Calculated properties

| formula | symmetry | method | result |
|---|---|---|---|
| Ni4Rh | I4/mmm | r2SCAN | formation energy 0.0 eV per atom |
| GdNiSi2 | Cmcm | r2SCAN | shear modulus 74 GPa; Young's modulus 186 GPa |
| Ge3Te4 | R-3m | G0W0 from HSE06 with spin-orbit coupling | inversion energy by G0W0 (negative if inverted) -0.38 eV; margin of the class by G0W0 0.38 eV |
| SrTi(BO3)2 | R-3 | the RPA on formation and cohesion (on r2SCAN's orbitals) | cohesive energy by the RPA 6.23 eV per atom |
| Zn2TiON2 | Cmc21 | AFQMC on the volume (with the RPA's size correction) | bulk modulus by AFQMC 111 GPa; volume by AFQMC 12.21 Å³ per atom; correction by AFQMC to the volume 0.8 % |
| GeSiO4 | C2221 | r2SCAN | shear modulus 33 GPa; Young's modulus 63 GPa |
| LaIn3S6 | P21/m | r2SCAN | shear modulus 28 GPa; Young's modulus 74 GPa |
| SiB3 | Imma | r2SCAN | shear modulus 139 GPa; Young's modulus 325 GPa |